Simulation summary

When Ba4Nb25O40 (P2/m) is calculated with r2SCAN, from the optical spectrum, the intraband plasma energy ħω_p is 1.89 eV.
When BaCuScS3 (Cmcm) (temperature: 300) is calculated with Boltzmann equation in the hybrid HSE06, the orientationally averaged κ_ph at room temperature from the BTE with HSE06 force constants is 2.88 W/(m·K), the κ_L along the lowest-κ direction at room temperature (HSE06, BTE) is 2.14 W/(m·K), the highest-to-lowest directional ratio of lattice thermal conductivity κ_l at room temperature obtained by solving the BTE with HSE06 is 1.91, the HSE06-BTE average phonon linewidth normalized by frequency at room temperature is 2.35 % and the proportion of lattice thermal conductivity due to interband phonon tunnelling at room temperature (Boltzmann transport, HSE06) is 6.14 %.